Computed values

According to r²SCAN, YSc2Au6 [#71] has a cell volume per atom of 19.2 Å³ per atom.
At the r²SCAN level, Fe3CoSi4 [P31] shows a formation energy per atom of -0.33 eV per atom.
At the Boltzmann equation in the hybrid HSE06, with N's mass set to 3 level, ZnGeN2 [I-42d] (temperature: 300, mass of: N, mass: 3.0) shows an orientationally averaged κph at T = 300 K from the BTE with HSE06 force constants and an artificial mass for one element of 80.56 W m⁻¹ K⁻¹, a phonon thermal conductivity κph in the best heat-conducting direction at 300 K from HSE06 Boltzmann transport, with the mass of one atomic species altered of 88.99 W m⁻¹ K⁻¹, a lattice thermal conductivity along the least conductive direction at 300 K (BTE, HSE06, atomic mass of one element changed) of 76.34 W m⁻¹ K⁻¹, a HSE06 BTE anisotropy factor of κ_lat (max/min over directions) at T = 300 K with the mass of one atomic species changed of 1.17, a HSE06-BTE mean phonon thermal conductivity κph at 300 K with no isotope disorder and the mass of one element substituted of 99.01 W m⁻¹ K⁻¹ and a mean relative phonon linewidth at 300 K (BTE, HSE06, one element's mass changed) of 0.33 %.
According to r²SCAN, SrZn2OTe2 [#160] has a cell volume per atom of 25.1 Å³ per atom.
At the r2SCAN+U level, Mn2TiO6 [#58] shows a cell volume per atom of 9.7 Å³ per atom.
At the r²SCAN level, LuSc3Ir4 [#229] shows a magnetization M of 0.00 μB/atom.
At the r²SCAN level, CoCu5AgBe3 [#99] shows a crystallographic density Dx of 7.95 g cm⁻³, an energy relative to competing phases of 41 meV per atom, a cohesive energy of 3.91 eV per atom and a density of states at the Fermi energy of 0.26 per eV per atom.
At the r2SCAN with independent particles and HSE06's gap, at long wavelengths level, BaLa2NbN4F [#140] shows a Δn(ω→0) in the IPA of 0.196 and a static refractive index in the independent-particle approximation of 2.56.
According to r²SCAN, Be5H2Se4 [#82] has a computed smallest valence-to-conduction band separation at the same k-point of 4.08 eV.
At the r2SCAN+rVV10 level, Ca2PdV2O8 [#2] shows a crystallographic density Dx of 4.01 g cm⁻³, an energy relative to competing phases of 24 meV per atom and a cohesive energy of 5.84 eV per atom.
According to GGA-PBEsol, FeRh3Ga4 [#229] has a formation energy per atom of -0.56 eV per atom.
At the r2SCAN+D4 level, Te2SO7 [#31] (window: 120 400) shows a position of the strongest Raman peak between 120 and 400 cm⁻¹ of 156 cm^-1, a differential Raman cross-section per unit volume of the most intense peak between 120 and 400 cm⁻¹ of 156.5 10⁻⁹ per cm and steradian, a combined scattering efficiency of all Raman peaks from 120 to 400 cm⁻¹ (longitudinal optical phonons omitted) of 644.9 10⁻⁹ per cm and steradian, a Raman area ratio A_peak/A_total (strongest peak within 120–400 cm⁻¹ over full spectrum) of 7 % and a highest Γ-point phonon frequency without LO–TO splitting of 1181 cm^-1.
According to HSE, Ta7O16(BO3) [#6] has a magnetization M of 0.00 μB/atom.
At the HSE level, ZnInAlAs2Se [#8] shows a computed smallest valence-to-conduction band separation at the same k-point of 1.63 eV, a computed band gap including spin-orbit coupling of 1.55 eV, a crystallographic density Dx of 4.87 g cm⁻³ and an energy relative to competing phases of 30 meV per atom.
At the r2SCAN+U level, KFePtO4 [#26] shows a cell volume per atom of 11.7 Å³ per atom.
At the r²SCAN level, the (010) surface of AgGeAsSe3 [Cc] shows an ionisation energy of 5.41 eV.
At the r²SCAN level, YCoC [#47] shows a bulk elastic modulus of 135 GPa.
According to r²SCAN, Hf2ZrO3 [P-62m] has a cell volume per atom of 12.6 Å³ per atom.
At the r²SCAN level, Cu3ZnRe6AsTe3S7 [#161] shows a bulk elastic modulus of 43 GPa.
At the AMSET without the carriers' screening of phonons (r2SCAN's bands fitted to HSE06's, with spin-orbit coupling) level, Au3Sn5P6 [#217] (temperature: 600, bands: hse06, carriers: holes, doping: 19) shows an AMSET-calculated hole mobility μh at 600 K of 63 cm²/Vs, an AMSET hole mobility along the second-best axis at 600 K of 63 cm²/Vs, a relative contribution of polar optical phonons to hole scattering in the pure crystal at 600 K of 83 %, a Fröhlich scattering rate for holes in the pristine material at 600 K of 30.7 per ps, a μp from AMSET at 600 K and 10¹⁹ holes/cm³ of 58 cm²/Vs and an AMSET electrical conductivity at 600 K for a hole concentration of 10¹⁹ cm⁻³ of 93 S/cm.
According to r²SCAN, Zr2Nb2Zn [#166] has a formation energy per atom of 0.02 eV per atom.
At the r²SCAN level, ZnGa2SiN4 [#31] shows a crystallographic density Dx of 5.54 g cm⁻³, an energy relative to competing phases of 1 meV per atom and a cohesive energy of 4.66 eV per atom.
At the HSE level, K4ZrTe4 [#14] shows a computed Eg of 2.84 eV.
At the r²SCAN level, CrPd2 [#71] shows a shear modulus G of 61 GPa and a tensile modulus of 163 GPa.